Simulation summary

an O vacancy near the interface of amorphous Al2O3 on monolayer WSe2, 2.1 Å into the amorphous Al2O3 from interface 1, total charge +1, reaction: H in the O vacancy → the vacancy + H on a nearby anion by HSE06+D3(BJ) (remark: one path at one site in one model; may include a change elsewhere in the stack; not checked against measurements) → reverse barrier 0.06 eV
TiB$_2$ (P6/mmm), structure type AlB$_2$, shear plane (10$\bar{1}$0), shear direction [$\bar{1}$2$\bar{1}$0], other σ$_{ij}$ = 0 by RPBE → true shear stress (at 35% shear strain) 43.1 GPa
Rh (Fm-3m), cleavage through a sheet of Re on Rh sites in the (111) plane, 4.0 Re per nm² or 1 per 4 primitive cells of the plane, neutral cell, cut between atomic planes 2.19 Å apart by PBEsol on rescaled r2SCAN geometries (remark: not checked against measurements; may be of another magnetic state) → change in the rigid work of separation per Re atom (from the pure crystal's) 0.62 eV, peak traction (in rigid separation, estimated at r2SCAN's peak opening) 40.2 GPa, relative change in the peak traction (from the pure crystal's, estimated at r2SCAN's peak opening) 6.2 %
NbB2 (P6/mmm), Ni on Nb's site by r2SCAN (remark: not checked against measurements; the ideal crystal is unstable in this method) → solution energy (against bulk Ni and bulk Nb) 1.87 eV
(2×1)-reconstructed Si(100) carrying one Cl on every dimer atom, etch step (*Si)2SiCl2 + Br(g) → (*Si)SiBrCl2 + *Si• (Br• breaking the Si-Si back bond; once the site has reacted with 1 Cl2), 1.18 nm^2 surface supercell by RPBE//r2SCAN+rVV10 (remark: r2SCAN+rVV10 missed its lab check on barriers; includes the strain of a crowded layer; semilocal DFT tends to lower or remove radicals' barriers; the path was followed in a higher electronic state) → activation barrier (from the adsorbed state) 0.50 eV, reverse barrier 1.54 eV
copper (110) (clean starting surface, added nitrogen coverage 11.2 nm⁻²), recoil ejection of N from the surface, one trajectory with 6.331 eV imparted along the outward normal to the topmost atom, N, held to the surface by 4 N-Cu bonds, 0.72 nm² surface cell at 0 K by r2SCAN molecular dynamics → rise of the N (at 5.9 fs) 0.54 Å, rise of the N (at 12.77 fs) 1.07 Å, rise of the N (at 20.36 fs) 1.50 Å, rise of the N (at 33.13 fs) 2.03 Å, rise of the N (at 48.68 fs) 2.55 Å, rise of the N (at 65.52 fs) 3.06 Å
NbN (P$\bar{6}$m2), vacancy-mediated migration of antimony, substitutional on the Nb site, paired with V_Nb by PBEsol on r2SCAN geometries (remark: the same calculation in r2SCAN missed its lab check) → activation energy of diffusion at a fixed vacancy concentration 2.78 eV
ZrSi2 (Cmcm), Cd on Si's site, the lowest of the inequivalent sites, rich limits set by the pure elements or spontaneous vacancies, ignoring other compounds by PBEsol on r2SCAN geometries (remark: not checked against measurements) → solution energy (Zr-rich, Cd from bulk Cd) -0.29 eV, solution energy (Si-rich, Cd from bulk Cd) 0.85 eV